Computed values

HSE run on CaRhGa3 (space group I4mm) finished: electronic density of states near the Fermi level (within about 0.4 eV) = 0.401 states/eV per atom
HSE run on full-Heusler MgPd2Sb, (110) surface plane, film thickness 11.4 Å finished: electronic density of states near the Fermi level (within about 0.2 eV) = 0.310 states/eV per atom
r²SCAN run on orthorhombic HfSnGe2O8 (space group Cmmm, No. 65) finished: volume = 10.8 A^3/atom
BEEF-vdW run on TaNi2AlGe2 (space group I4mm) finished: electronic density of states near the Fermi level (within about 0.4 eV) = 0.433 states/eV per atom
PBEsol+SOC run on orthorhombic BaPdCl4 (space group Pbcn, No. 60), antimony-on-palladium substitution (SbPd), 1 out of 4 finished: net magnetic moment of the simulation cell (spin only) = 1.004 μ_B, maximum site-projected spin moment = 0.586 μ_B, largest orbital moment magnitude on any atom = 0.157 μ_B
HSE run on tetragonal RaAgPoF (space group P4/nmm, No. 129), (100) surface plane, film thickness 9.4 Å finished: calculated band-gap energy = 1.29 eV
vdW-DF run on YSc5P6 (space group C2/m) finished: electronic density of states near the Fermi level (within about 0.4 eV) = 0.132 states/eV per atom
TM run on HgZn3STe3 (space group P3m1), neutral Hg-on-Zn antisite (next to 3 S and 1 Te), 32-atom cell, from the pure elements (remark: doubtful: it includes the strain energy of another functional's geometry) finished: formation energy E_f = 0.40 eV
PET-MAD-S 1.6 (machine-learned potential) run on Rb2Be8As5P (space group P2/m) finished: G_H = 46.89 GPa, polycrystalline Young's modulus (Hill) = 110.8 GPa, maximum phonon frequency at Γ (simulation cell) = 615.5 cm^-1, enthalpy of mixing ΔH_mix from the R-3m end members RbBe4P3 and RbBe4As3 = 1.767 meV/atom, Poisson's ratio from the Hill-averaged bulk and shear moduli = 0.182, speed of sound (longitudinal, polycrystalline) = 5.601 km/s
GGA-PBEsol run on tetragonal Zr4Cu3 (space group I4/mmm, No. 139), (100) surface plane, film thickness 8.0 Å finished: electronic density of states near the Fermi level (within about 0.2 eV) = 1.037 states/eV per atom
GGA-PBEsol run on hexagonal Hf6PtAl2 (space group P-62m, No. 189) finished: electronic density of states near the Fermi level (within about 0.4 eV) = 0.844 states/eV per atom
GGA-PBEsol run on Zr4ZnIn (space group C2/m) finished: E_form = -0.21 eV per atom
r2SCAN+SOC run on hexagonal Y6NiSn2 (space group P-62m, No. 189), germanium-on-tin substitution (GeSn), 1 out of 6 finished: electronic density of states near the Fermi level (within about 0.4 eV) = 1.233 states/eV per atom
r2SCAN+D3(BJ) run on rhombohedral Zr2PS2 (space group R-3m, No. 166), chlorine-on-sulfur substitution (ClS), 1 out of 14 finished: substitution energy = -0.40 eV
HSE run on rhombohedral YNiCuZn (space group R3m, No. 160), (11-20) surface plane, film thickness 4.1 Å finished: electronic density of states near the Fermi level (within about 0.2 eV) = 0.404 states/eV per atom
r²SCAN run on trigonal CoAuCu4Sn6 (space group P-3m1, No. 164), (10-10) surface plane, film thickness 7.1 Å finished: electronic density of states near the Fermi level (within about 0.2 eV) = 0.640 states/eV per atom
r2SCAN+D3(BJ) run on orthorhombic NbTe3 (space group Cmcm, No. 63), atomically thin sheet, number of layers: 2 finished: vacuum work function = 4.99 eV
r²SCAN run on orthorhombic Sr3SSe2 (space group Immm, No. 71), (010) surface plane, film thickness 9.2 Å finished: electron affinity χ = 1.86 eV
HSEsol run on rhombohedral SrCa8Pd6 (space group R-3, No. 148), neutral strontium self-interstitial (Sr(i)), calculated in a cell of 30 atoms finished: electronic density of states near the Fermi level (within about 0.4 eV) = 0.371 states/eV per atom
GFN1-xTB (tight binding) run on orthorhombic Ag6Au (space group Fmmm, No. 69) finished: volume = 19.0 A^3/atom
r2SCAN+D3(BJ)-ATM run on orthorhombic ordered SnSe1.5Te0.5 (space group Pmn21, No. 31), atomically thin sheet, 1L finished: E_form = -0.28 eV per atom
SCAN+rVV10 run on reidite (zirconium silicate) (space group I41/a, No. 88), gold-on-zirconium substitution (AuZr), 1 out of 8 finished: net magnetic moment of the simulation cell (spin only) = 0.998 μ_B, maximum site-projected spin moment = 0.413 μ_B
r²SCAN run on trigonal Fe2Rh3Cu (space group P-3m1, No. 164) finished: electronic density of states near the Fermi level (within about 0.4 eV) = 0.661 states/eV per atom, spin polarization near the Fermi level = -20.72 %, G_H = 86.37 GPa, polycrystalline Young's modulus (Hill) = 228.5 GPa, stiffness matrix element C11 = 359.6 GPa, stiffness matrix element C12 = 156.2 GPa
r2SCAN+rVV10 run on W3Se2Te4 (space group P3m1), Ta substituting for W (site 2 of 3), 1 in 12 (remark: doubtful) finished: net magnetic moment of the simulation cell (spin only) = 0.292 μ_B, maximum site-projected spin moment = 0.051 μ_B
r2SCAN+D4 run on monoclinic Ga2AlB2As5 (space group Cm, No. 8), tellurium-on-boron substitution (TeB) (site 1 of 2), 1 out of 12 (remark: doubtful) finished: substitution energy = 2.41 eV
HSE run on tetragonal Ir4Co (space group I4/m, No. 87) finished: net spin moment = 0.50 μ_B/atom
HSE12s run on hexagonal MnNi6Zn (space group P-6m2, No. 187) finished: electronic density of states near the Fermi level (within about 0.4 eV) = 0.265 states/eV per atom, spin polarization near the Fermi level = -13.58 %, maximum site-projected spin moment = 4.222 μ_B
HSE06+D3(BJ) run on In2Te5 (space group P1) finished: calculated widest band gap in the vicinity of the Fermi level = 1.256 eV, calculated gap between the highest occupied and lowest unoccupied levels = 1.256 eV
HSE run on TiTa6Nb2 (space group P-3m1), Mo substituting for Nb, 1 in 8 finished: substitution energy = -0.33 eV
HSE run on tetragonal Ti2Ag5 (space group I4/mmm, No. 139), (110) surface plane, film thickness 6.1 Å (remark: doubtful: it includes the strain energy of another functional's geometry) finished: specific surface energy = 1.42 J m⁻²
HSE06+D3(BJ) run on trigonal HfNbPtS6 (space group P3m1, No. 156), neutral platinum self-interstitial (Pt(i)), calculated in a cell of 36 atoms finished: electronic density of states near the Fermi level (within about 0.4 eV) = 0.208 states/eV per atom
SOGGA11 run on Y4RuIr2 (space group R-3m), neutral Y-on-Ir antisite, 28-atom cell, from the pure elements (remark: doubtful: it includes the strain energy of another functional's geometry) finished: formation energy E_f = 4.20 eV